Calculated properties

Compound	Space group	System	Theory	Valence band maximum below the vacuum level [eV]
K₃OCl(010) slab	Pnma, no. 62	terminated by KCl over K, from the bulk band edges	r²SCAN+rVV10	2.52